Computed values

1. Zn4O3S (space group I-42m, no. 121): optB88-vdW average volume per atom 14 Å³/atom
2. D022-Mn3Ga (space group I4/mmm), +2% uniaxial strain along [001], other dimensions held: DFT (LDA) magnetic moment 0.5 μB/atom [experiment: unstrained Mn3Ga (D0_22, I4/mmm): saturation moment per atom 0.1 μB]
3. Ti3Mo3AgCu (space group R3, no. 146): DFT-PBEsol calculated band-gap energy 0.0 eV
4. La2HfZrN2O4 (space group C2): rev-vdW-DF2 (remark: doubtful: it includes the strain energy of another functional's geometry) E_f -3.0 eV atom⁻¹
5. K2Mg3GeP4 (space group C222, no. 21): DFT-HSE06 calculated lowest direct band-gap energy E_dir 2.071 eV
6. MgLaAgAu (space group R3m): DFT-PBEsol compression modulus 68 GPa
7. SnGe3 (space group Cm): DFT-HSE06 average volume per atom 26 Å³/atom
8. SrMgPt2Al (space group I-4m2, no. 119): DFT-HSE06 (remark: without LO-TO splitting) maximum zone-center phonon frequency (no LO-TO splitting) 305 1/cm
9. SiC2N4 (space group Pn-3m, no. 224): vdW-DF3-opt2 lowest q = 0 optical phonon frequency ν_opt (minus sign if imaginary) -91.04 1/cm
10. Cd2GeSiP4 (space group I-4): PET-OMAD-S (machine-learned potential) compression modulus 76 GPa
11. Fe7Mn (space group Im-3m, no. 229): SevenNet-0 (machine-learned potential) lowest q = 0 optical phonon frequency ν_opt (minus sign if imaginary) 45.95 1/cm
12. double perovskite Sr2AlTaO6 (space group Fm-3m), +2.4% uniaxial strain along [001]: GLLB-SC calculated lowest direct band-gap energy E_dir 6.171 eV